Simulation summary

Compound  Case  Method  Remark  Si 2p3/2 binding energy (referenced to the vacuum level of the adsorbate-free surface, calibrated to one measured line) [eV]  Si 2p3/2 BE shift from the substrate signal [eV]
bare Si(100), with buckled dimers (p(2×2))  surface Si atom (bonded to 3 Si, and to N of the adsorbate; 0.4 Å below the adsorbate-free surface's top heavy atom; one of 2 alike) beside intact adsorbed Hf(NEtMe)4, coverage 0.42 per nm²  PBEsol ΔSCF on r2SCAN+rVV10 geometries  its lab check passed, but had no case like this  104.74  0.40